Relaxed structures from a DFT study of the fcc Rh(001) / 6.9 F atoms per nm² / fcc Rh(001) junction

They can include metastable forms and reference structures, such as a clean host or a free molecule. Learned potentials proposed many of the starting structures, and made any amorphous part.

The stack (4 F and 78 Rh atoms), relaxed in r2SCAN under constraints:
82
Lattice="7.6016 0 0 0 7.6016 0 0 0 31" pbc="T T F"
Rh 1.9 0 6.5
Rh 5.701 0 6.5
Rh 0 1.9 6.5
Rh 3.801 1.9 6.5
Rh 1.9 3.801 6.5
Rh 5.701 3.801 6.5
Rh 0 5.701 6.5
Rh 3.801 5.701 6.5
Rh 0 0 8.4
Rh 3.801 0 8.4
Rh 1.9 1.9 8.4
Rh 5.701 1.9 8.4
Rh 0 3.801 8.4
Rh 3.801 3.801 8.4
Rh 1.9 5.701 8.4
Rh 5.701 5.701 8.4
Rh 1.901 0.006 10.286
Rh 0.005 1.9 10.285
Rh 3.798 1.888 10.293
Rh 1.888 3.798 10.294
Rh 5.71 3.806 10.298
Rh 3.805 5.711 10.299
Rh 7.592 5.703 10.284
Rh 5.704 7.591 10.284
Rh 0.029 0.03 12.187
Rh 3.803 0.005 12.227
Rh 1.9 1.9 12.243
Rh 5.703 1.896 12.182
Rh 0.005 3.804 12.226
Rh 3.77 3.769 12.182
Rh 1.896 5.702 12.183
Rh 5.707 5.707 12.235
Rh 5.825 0.126 14.043
Rh 5.566 3.671 13.989
Rh 3.671 5.566 13.989
Rh 0.125 5.825 14.043
Rh 1.984 0.024 14.166
Rh 3.791 1.876 14.197
Rh 0.025 1.983 14.167
Rh 1.875 3.792 14.194
F 6.436 4.87 15.352
F 4.871 6.436 15.353
Rh 0.145 0.145 16
Rh 5.71 1.865 16.132
Rh 1.991 1.992 16.148
Rh 1.865 5.709 16.132
Rh 3.661 0.12 16.34
Rh 0.12 3.662 16.341
F 4.501 4.502 16.764
F 6.438 6.438 16.939
Rh 7.587 1.82 18.145
Rh 1.82 7.587 18.145
Rh 3.74 1.92 18.159
Rh 1.921 3.74 18.159
Rh 5.736 3.669 18.19
Rh 3.669 5.737 18.191
Rh 5.543 0.089 18.27
Rh 0.089 5.542 18.271
Rh 1.862 1.861 20.088
Rh 5.656 1.863 20.117
Rh 7.555 3.741 20.108
Rh 3.769 3.769 20.079
Rh 1.863 5.656 20.117
Rh 5.669 5.669 20.077
Rh 3.741 7.554 20.109
Rh 7.567 7.567 20.081
Rh 3.765 1.865 21.989
Rh 7.566 1.865 21.989
Rh 1.865 3.765 21.989
Rh 5.666 3.765 21.989
Rh 3.765 5.665 21.989
Rh 7.566 5.665 21.989
Rh 1.865 7.566 21.989
Rh 5.666 7.566 21.989
Rh 1.865 1.865 23.89
Rh 5.666 1.865 23.89
Rh 3.765 3.765 23.89
Rh 7.566 3.765 23.89
Rh 1.865 5.665 23.89
Rh 5.666 5.665 23.89
Rh 3.765 7.566 23.89
Rh 7.566 7.566 23.89

One of the parted halves (2 F and 38 Rh atoms), relaxed in r2SCAN with the first 16 atoms held:
40
Lattice="7.6016 0 0 0 7.6016 0 0 0 31" pbc="T T F"
Rh 1.9 0 6.5
Rh 5.701 0 6.5
Rh 0 1.9 6.5
Rh 3.801 1.9 6.5
Rh 1.9 3.801 6.5
Rh 5.701 3.801 6.5
Rh 0 5.701 6.5
Rh 3.801 5.701 6.5
Rh 0 0 8.4
Rh 3.801 0 8.4
Rh 1.9 1.9 8.4
Rh 5.701 1.9 8.4
Rh 0 3.801 8.4
Rh 3.801 3.801 8.4
Rh 1.9 5.701 8.4
Rh 5.701 5.701 8.4
Rh 5.706 0.005 10.324
Rh 3.801 1.902 10.288
Rh 7.597 1.895 10.323
Rh 1.884 3.783 10.279
Rh 5.7 3.801 10.288
Rh 0.001 5.701 10.288
Rh 3.817 5.718 10.279
Rh 1.901 7.6 10.288
Rh 3.842 0.013 12.195
Rh 7.6 0.001 12.23
Rh 1.86 1.886 12.195
Rh 5.705 1.896 12.228
Rh 3.814 3.788 12.157
Rh 7.587 3.758 12.195
Rh 1.889 5.712 12.156
Rh 5.715 5.743 12.195
Rh 1.924 3.823 13.944
Rh 3.777 5.678 13.944
Rh 3.773 2 14.025
Rh 5.601 3.829 14.026
Rh 0.1 5.673 14.025
Rh 1.929 7.502 14.025
F 2.861 0.941 15.561
F 6.67 4.73 15.56

One of the parted halves (2 F and 38 Rh atoms), relaxed in r2SCAN with the first 16 atoms held:
40
Lattice="7.6016 0 0 0 7.6016 0 0 0 31" pbc="T T F"
Rh 1.967 0.073 21.714
Rh 5.767 0.073 21.714
Rh 0.066 1.973 21.714
Rh 3.867 1.973 21.714
Rh 1.967 3.873 21.714
Rh 5.767 3.873 21.714
Rh 0.066 5.774 21.714
Rh 3.867 5.774 21.714
Rh 0.066 0.073 23.614
Rh 3.867 0.073 23.614
Rh 1.967 1.973 23.614
Rh 5.767 1.973 23.614
Rh 0.066 3.873 23.614
Rh 3.867 3.873 23.614
Rh 1.967 5.774 23.614
Rh 5.767 5.774 23.614
F 5.137 0.703 14.628
F 0.713 5.128 14.622
Rh 3.806 0.1 16.1
Rh 5.741 2.034 16.102
Rh 0.092 3.811 16.1
Rh 2.031 5.748 16.099
Rh 1.965 1.971 16.161
Rh 3.869 3.876 16.161
Rh 1.94 0.045 17.884
Rh 5.788 0.052 17.934
Rh 0.04 1.944 17.884
Rh 5.796 3.901 17.883
Rh 0.046 5.795 17.934
Rh 3.896 5.801 17.885
Rh 3.874 1.967 17.966
Rh 1.96 3.879 17.964
Rh 0.054 0.059 19.827
Rh 3.867 0.068 19.827
Rh 1.96 1.966 19.802
Rh 5.773 1.973 19.827
Rh 0.061 3.874 19.826
Rh 3.874 3.881 19.803
Rh 1.967 5.778 19.826
Rh 5.78 5.787 19.828

One of the parted halves (2 F and 39 Rh atoms), relaxed in r2SCAN with the first 16 atoms held:
41
Lattice="7.6016 0 0 0 7.6016 0 0 0 31" pbc="T T F"
Rh 1.9 0 6.5
Rh 5.701 0 6.5
Rh 0 1.9 6.5
Rh 3.801 1.9 6.5
Rh 1.9 3.801 6.5
Rh 5.701 3.801 6.5
Rh 0 5.701 6.5
Rh 3.801 5.701 6.5
Rh 0 0 8.4
Rh 3.801 0 8.4
Rh 1.9 1.9 8.4
Rh 5.701 1.9 8.4
Rh 0 3.801 8.4
Rh 3.801 3.801 8.4
Rh 1.9 5.701 8.4
Rh 5.701 5.701 8.4
Rh 1.891 0.01 10.31
Rh 5.706 0.001 10.304
Rh 3.804 1.905 10.286
Rh 7.595 1.908 10.296
Rh 1.9 3.795 10.303
Rh 5.719 3.782 10.278
Rh 3.802 5.7 10.297
Rh 7.596 5.698 10.284
Rh 3.796 0.014 12.164
Rh 5.741 1.901 12.22
Rh 3.791 3.783 12.198
Rh 7.601 3.76 12.218
Rh 1.887 5.706 12.163
Rh 5.717 5.711 12.196
Rh 7.592 0.016 12.251
Rh 1.883 1.909 12.251
Rh 3.768 1.919 14.038
Rh 1.967 3.823 14.044
Rh 5.657 3.845 13.987
Rh 3.796 5.706 13.984
Rh 7.585 5.732 14.035
Rh 5.681 7.532 14.045
Rh 1.929 7.573 13.988
F 5.103 1.274 15.527
F 0.604 4.377 15.518

One of the parted halves (3 F and 37 Rh atoms), relaxed in r2SCAN with the first 16 atoms held:
40
Lattice="7.6016 0 0 0 7.6016 0 0 0 31" pbc="T T F"
Rh 1.9 0 6.5
Rh 5.701 0 6.5
Rh 0 1.9 6.5
Rh 3.801 1.9 6.5
Rh 1.9 3.801 6.5
Rh 5.701 3.801 6.5
Rh 0 5.701 6.5
Rh 3.801 5.701 6.5
Rh 0 0 8.4
Rh 3.801 0 8.4
Rh 1.9 1.9 8.4
Rh 5.701 1.9 8.4
Rh 0 3.801 8.4
Rh 3.801 3.801 8.4
Rh 1.9 5.701 8.4
Rh 5.701 5.701 8.4
Rh 5.708 0.012 10.281
Rh 0.006 1.894 10.317
Rh 3.798 1.905 10.299
Rh 1.896 3.813 10.299
Rh 5.696 3.795 10.285
Rh 3.809 5.695 10.282
Rh 7.594 5.7 10.277
Rh 1.909 7.593 10.29
Rh 5.727 5.71 12.131
Rh 7.562 0.019 12.167
Rh 1.839 1.882 12.192
Rh 5.701 1.912 12.164
Rh 0.002 3.808 12.239
Rh 3.849 3.81 12.182
Rh 1.926 5.713 12.219
Rh 3.823 0.026 12.251
Rh 1.953 0.001 13.983
Rh 3.706 1.907 13.971
Rh 1.874 3.831 13.959
Rh 3.927 5.73 13.955
Rh 7.544 5.699 13.976
F 5.699 5.674 15.005
F 3.372 3.406 15.405
F 0.665 7.023 15.464

One of the parted halves (2 F and 38 Rh atoms), relaxed in r2SCAN with the first 16 atoms held:
40
Lattice="7.6016 0 0 0 7.6016 0 0 0 31" pbc="T T F"
Rh 1.9 0 6.5
Rh 5.701 0 6.5
Rh 0 1.9 6.5
Rh 3.801 1.9 6.5
Rh 1.9 3.801 6.5
Rh 5.701 3.801 6.5
Rh 0 5.701 6.5
Rh 3.801 5.701 6.5
Rh 0 0 8.4
Rh 3.801 0 8.4
Rh 1.9 1.9 8.4
Rh 5.701 1.9 8.4
Rh 0 3.801 8.4
Rh 3.801 3.801 8.4
Rh 1.9 5.701 8.4
Rh 5.701 5.701 8.4
Rh 5.706 0.004 10.323
Rh 3.801 1.901 10.288
Rh 7.596 1.894 10.324
Rh 1.885 3.784 10.28
Rh 5.7 3.801 10.288
Rh 0.001 5.701 10.288
Rh 3.818 5.719 10.278
Rh 1.901 7.6 10.288
Rh 3.842 0.013 12.195
Rh 7.599 0.003 12.229
Rh 1.86 1.886 12.194
Rh 5.704 1.897 12.229
Rh 3.813 3.788 12.156
Rh 7.587 3.758 12.194
Rh 1.888 5.711 12.157
Rh 5.715 5.744 12.196
Rh 1.923 3.822 13.943
Rh 3.777 5.678 13.944
Rh 3.773 2 14.025
Rh 5.602 3.827 14.025
Rh 0.101 5.672 14.026
Rh 1.928 7.502 14.025
F 2.866 0.935 15.56
F 6.633 4.77 15.56

One of the parted halves (2 F and 38 Rh atoms), relaxed in r2SCAN with the first 16 atoms held:
40
Lattice="7.6016 0 0 0 7.6016 0 0 0 31" pbc="T T F"
Rh 1.967 0.073 21.714
Rh 5.767 0.073 21.714
Rh 0.066 1.973 21.714
Rh 3.867 1.973 21.714
Rh 1.967 3.873 21.714
Rh 5.767 3.873 21.714
Rh 0.066 5.774 21.714
Rh 3.867 5.774 21.714
Rh 0.066 0.073 23.614
Rh 3.867 0.073 23.614
Rh 1.967 1.973 23.614
Rh 5.767 1.973 23.614
Rh 0.066 3.873 23.614
Rh 3.867 3.873 23.614
Rh 1.967 5.774 23.614
Rh 5.767 5.774 23.614
F 6.718 2.922 14.555
F 2.92 6.723 14.554
Rh 3.839 0.172 16.09
Rh 5.668 2.002 16.09
Rh 0.166 3.847 16.09
Rh 1.995 5.675 16.09
Rh 1.989 1.996 16.172
Rh 3.844 3.852 16.171
Rh 1.926 0.059 17.92
Rh 5.77 0.07 17.885
Rh 0.052 1.931 17.92
Rh 5.782 3.917 17.92
Rh 0.064 5.777 17.885
Rh 3.908 5.788 17.92
Rh 3.88 1.962 17.957
Rh 1.954 3.885 17.958
Rh 0.061 0.068 19.791
Rh 3.866 0.074 19.826
Rh 1.95 1.956 19.835
Rh 5.766 1.974 19.827
Rh 0.068 3.873 19.827
Rh 3.883 3.891 19.835
Rh 1.967 5.773 19.826
Rh 5.773 5.779 19.79

One of the parted halves (2 F and 39 Rh atoms), relaxed in r2SCAN with the first 16 atoms held:
41
Lattice="7.6016 0 0 0 7.6016 0 0 0 31" pbc="T T F"
Rh 1.9 0 6.5
Rh 5.701 0 6.5
Rh 0 1.9 6.5
Rh 3.801 1.9 6.5
Rh 1.9 3.801 6.5
Rh 5.701 3.801 6.5
Rh 0 5.701 6.5
Rh 3.801 5.701 6.5
Rh 0 0 8.4
Rh 3.801 0 8.4
Rh 1.9 1.9 8.4
Rh 5.701 1.9 8.4
Rh 0 3.801 8.4
Rh 3.801 3.801 8.4
Rh 1.9 5.701 8.4
Rh 5.701 5.701 8.4
Rh 1.896 0.002 10.304
Rh 5.712 0.01 10.31
Rh 0.008 1.908 10.296
Rh 3.799 1.905 10.285
Rh 1.883 3.781 10.277
Rh 5.703 3.796 10.303
Rh 0.007 5.698 10.285
Rh 3.801 5.7 10.297
Rh 3.808 0.014 12.164
Rh 1.863 1.902 12.22
Rh 0.003 3.76 12.219
Rh 3.812 3.783 12.197
Rh 1.885 5.711 12.196
Rh 5.716 5.706 12.164
Rh 0.012 0.018 12.251
Rh 5.721 1.91 12.25
Rh 3.836 1.92 14.038
Rh 1.948 3.846 13.986
Rh 5.634 3.823 14.045
Rh 0.021 5.733 14.036
Rh 3.808 5.707 13.983
Rh 1.925 7.531 14.045
Rh 5.675 7.573 13.988
F 2.503 1.27 15.526
F 6.984 4.395 15.524

One of the parted halves (2 F and 37 Rh atoms), relaxed in r2SCAN with the first 16 atoms held:
39
Lattice="7.6016 0 0 0 7.6016 0 0 0 31" pbc="T T F"
Rh 1.967 0.073 21.714
Rh 5.767 0.073 21.714
Rh 0.066 1.973 21.714
Rh 3.867 1.973 21.714
Rh 1.967 3.873 21.714
Rh 5.767 3.873 21.714
Rh 0.066 5.774 21.714
Rh 3.867 5.774 21.714
Rh 0.066 0.073 23.614
Rh 3.867 0.073 23.614
Rh 1.967 1.973 23.614
Rh 5.767 1.973 23.614
Rh 0.066 3.873 23.614
Rh 3.867 3.873 23.614
Rh 1.967 5.774 23.614
Rh 5.767 5.774 23.614
F 5.765 3.698 14.848
F 1.968 0.027 15.072
Rh 1.968 1.851 16.142
Rh 0.07 3.874 16.146
Rh 3.863 3.873 16.145
Rh 5.768 2.017 16.2
Rh 1.967 5.826 16.151
Rh 1.967 3.851 17.813
Rh 5.768 0.102 17.914
Rh 0.084 1.932 17.924
Rh 3.85 1.933 17.925
Rh 5.768 3.914 17.949
Rh 0.053 5.804 17.921
Rh 3.881 5.804 17.921
Rh 1.967 0.058 17.987
Rh 0.052 0.073 19.826
Rh 3.882 0.073 19.825
Rh 1.967 1.969 19.828
Rh 5.768 1.976 19.823
Rh 0.072 3.876 19.829
Rh 3.861 3.876 19.829
Rh 1.967 5.777 19.829
Rh 5.768 5.762 19.796

One of the parted halves (3 F and 37 Rh atoms), relaxed in r2SCAN with the first 16 atoms held:
40
Lattice="7.6016 0 0 0 7.6016 0 0 0 31" pbc="T T F"
Rh 1.9 0 6.5
Rh 5.701 0 6.5
Rh 0 1.9 6.5
Rh 3.801 1.9 6.5
Rh 1.9 3.801 6.5
Rh 5.701 3.801 6.5
Rh 0 5.701 6.5
Rh 3.801 5.701 6.5
Rh 0 0 8.4
Rh 3.801 0 8.4
Rh 1.9 1.9 8.4
Rh 5.701 1.9 8.4
Rh 0 3.801 8.4
Rh 3.801 3.801 8.4
Rh 1.9 5.701 8.4
Rh 5.701 5.701 8.4
Rh 5.708 0.013 10.281
Rh 0.006 1.894 10.317
Rh 3.798 1.905 10.299
Rh 1.896 3.813 10.299
Rh 5.696 3.795 10.285
Rh 3.809 5.695 10.282
Rh 7.594 5.7 10.277
Rh 1.908 7.593 10.29
Rh 5.726 5.711 12.13
Rh 3.822 0.026 12.249
Rh 7.562 0.019 12.167
Rh 1.839 1.882 12.193
Rh 5.701 1.912 12.164
Rh 0.002 3.808 12.239
Rh 3.849 3.811 12.182
Rh 1.926 5.712 12.219
Rh 1.953 0 13.982
Rh 3.707 1.906 13.971
Rh 1.875 3.833 13.96
Rh 3.926 5.731 13.954
Rh 7.544 5.699 13.977
F 5.698 5.668 15.005
F 3.362 3.394 15.41
F 0.662 7.026 15.462

One of the parted halves (1 F and 39 Rh atoms), relaxed in r2SCAN with the first 16 atoms held:
40
Lattice="7.6016 0 0 0 7.6016 0 0 0 31" pbc="T T F"
Rh 1.967 0.073 21.714
Rh 5.767 0.073 21.714
Rh 0.066 1.973 21.714
Rh 3.867 1.973 21.714
Rh 1.967 3.873 21.714
Rh 5.767 3.873 21.714
Rh 0.066 5.774 21.714
Rh 3.867 5.774 21.714
Rh 0.066 0.073 23.614
Rh 3.867 0.073 23.614
Rh 1.967 1.973 23.614
Rh 5.767 1.973 23.614
Rh 0.066 3.873 23.614
Rh 3.867 3.873 23.614
Rh 1.967 5.774 23.614
Rh 5.767 5.774 23.614
F 5.217 0.657 14.604
Rh 3.829 0.035 16.072
Rh 1.992 2.012 16.12
Rh 5.771 2.044 16.07
Rh 0.086 3.877 16.125
Rh 3.866 3.87 16.122
Rh 1.99 5.717 16.115
Rh 5.749 5.713 16.12
Rh 1.959 0.063 17.851
Rh 5.809 0.065 17.882
Rh 0.066 1.923 17.886
Rh 3.864 1.957 17.934
Rh 1.951 3.871 17.947
Rh 5.785 3.853 17.911
Rh 0.072 5.812 17.89
Rh 3.878 5.792 17.936
Rh 0.06 0.072 19.809
Rh 3.87 0.074 19.829
Rh 1.964 1.963 19.808
Rh 5.769 1.968 19.808
Rh 0.06 3.873 19.834
Rh 3.873 3.87 19.814
Rh 1.969 5.778 19.816
Rh 5.77 5.792 19.825

One of the parted halves (2 F and 38 Rh atoms, net moment 4.7 μB), relaxed in r2SCAN with the first 16 atoms held:
40
Lattice="7.6016 0 0 0 7.6016 0 0 0 31" pbc="T T F"
Rh 1.9 0 6.5
Rh 5.701 0 6.5
Rh 0 1.9 6.5
Rh 3.801 1.9 6.5
Rh 1.9 3.801 6.5
Rh 5.701 3.801 6.5
Rh 0 5.701 6.5
Rh 3.801 5.701 6.5
Rh 0 0 8.4
Rh 3.801 0 8.4
Rh 1.9 1.9 8.4
Rh 5.701 1.9 8.4
Rh 0 3.801 8.4
Rh 3.801 3.801 8.4
Rh 1.9 5.701 8.4
Rh 5.701 5.701 8.4
Rh 1.9 0 10.284
Rh 5.705 0.004 10.323
Rh 3.801 1.899 10.284
Rh 7.598 1.897 10.323
Rh 1.885 3.786 10.281
Rh 5.702 3.8 10.284
Rh 0 5.702 10.284
Rh 3.816 5.717 10.281
Rh 3.838 0.01 12.196
Rh 7.599 0.004 12.23
Rh 1.863 1.891 12.196
Rh 5.706 1.895 12.228
Rh 3.818 3.785 12.161
Rh 7.591 3.763 12.197
Rh 1.885 5.716 12.159
Rh 5.712 5.739 12.196
Rh 3.78 1.987 14.024
Rh 1.93 3.83 13.959
Rh 5.616 3.82 14.026
Rh 0.086 5.682 14.025
Rh 3.773 5.672 13.957
Rh 1.921 7.517 14.025
F 2.869 0.937 15.57
F 6.67 4.733 15.57

One of the parted halves (2 F and 38 Rh atoms, net moment 3.9 μB), relaxed in r2SCAN with the first 16 atoms held:
40
Lattice="7.6016 0 0 0 7.6016 0 0 0 31" pbc="T T F"
Rh 1.967 0.073 21.714
Rh 5.767 0.073 21.714
Rh 0.066 1.973 21.714
Rh 3.867 1.973 21.714
Rh 1.967 3.873 21.714
Rh 5.767 3.873 21.714
Rh 0.066 5.774 21.714
Rh 3.867 5.774 21.714
Rh 0.066 0.073 23.614
Rh 3.867 0.073 23.614
Rh 1.967 1.973 23.614
Rh 5.767 1.973 23.614
Rh 0.066 3.873 23.614
Rh 3.867 3.873 23.614
Rh 1.967 5.774 23.614
Rh 5.767 5.774 23.614
F 5.148 0.692 14.625
F 0.695 5.145 14.619
Rh 3.813 0.095 16.1
Rh 1.973 1.981 16.148
Rh 5.744 2.026 16.098
Rh 0.086 3.822 16.097
Rh 3.858 3.866 16.149
Rh 2.021 5.753 16.097
Rh 1.942 0.05 17.882
Rh 5.789 0.05 17.935
Rh 0.042 1.949 17.881
Rh 5.791 3.897 17.881
Rh 0.045 5.796 17.933
Rh 3.891 5.797 17.882
Rh 3.875 1.966 17.966
Rh 1.957 3.881 17.965
Rh 0.054 0.059 19.825
Rh 3.867 0.067 19.829
Rh 1.959 1.965 19.802
Rh 5.774 1.973 19.829
Rh 0.059 3.874 19.829
Rh 3.875 3.882 19.803
Rh 1.967 5.779 19.829
Rh 5.78 5.786 19.825
